crystal; case; theory; remark; result
W vacancy near the amorphous Al₂O₃/monolayer WSe₂ interface; depth 3.2 Å in the WSe₂ monolayer from interface 2, 6 Se neighbours; HSE06+D3(BJ); "one site in one model; includes a wider rearrangement of the stack; the carrier is trapped on other atoms nearby; not converged with the cell's size; a broken-symmetry spin state; this method missed its lab check"; "(-1/-3) charge transition level above the VBM of monolayer WSe₂ 1.01 eV; (-1/-3) CTL below the CBM of monolayer WSe₂ 0.74 eV; ε(-1/-3) − E_VBM, a-Al₂O₃ 3.20 eV; thermodynamic transition level (-1/-3), energy below the conduction band minimum of amorphous Al₂O₃ 2.24 eV"
W-on-Hf substitution near the interface between an amorphous HfO₂ overlayer and a WSe₂ monolayer; d = 5.9 Å from interface 1 into a-HfO₂, local coordination 7 × O; TASK; "one site in one model; one charge is only metastable; not converged with the cell's size; the same calculation in HSE06 missed its lab check"; (0/-1) charge transition level above the VBM of monolayer WSe₂ 2.21 eV